Calculations on Ni2W (space group Immm) with revTPSS yield an enthalpy of formation of -0.09 eV atom⁻¹. With r²SCAN, we obtain for B8La9Na3O27 (space group P-62m) an enthalpy of formation of -3.22 eV atom⁻¹. Calculations on CaCu5 (space group P6/mmm) with r²SCAN yield an enthalpy of formation of -0.12 eV atom⁻¹. Calculations on AlHgSbTe (space group R3m) with r2SCAN+rVV10 yield an enthalpy of formation of -0.22 eV atom⁻¹.